First-principles data

AlW2 in P-3m1, without spin polarization
functional: PBE
calculated VBM–CBM gap: 0.00 eV

Pt2Ta in Cmcm
functional: PBE
formation enthalpy: -0.75 eV atom⁻¹

Fe2O6U in P-31m
functional: r²SCAN
net magnetic moment μ: 0.00 Bohr magnetons per atom

Ag2AuIn4Sn2 in P-3m1
functional: r²SCAN
cell volume per atom: 24.4 Å³ per atom

Ni8Os6Be15 in Fm-3m, no spin
functional: r²SCAN
calculated VBM–CBM gap: 0.00 eV

Cr3MoO8 in P2
functional: r2SCAN+U
formation enthalpy: -2.12 eV atom⁻¹

BBa2Fe5O11 in P3
functional: r²SCAN
net magnetic moment μ: 0.26 Bohr magnetons per atom

BeF5K3 in Fm-3m
functional: r2SCAN+rVV10
formation enthalpy: -3.22 eV atom⁻¹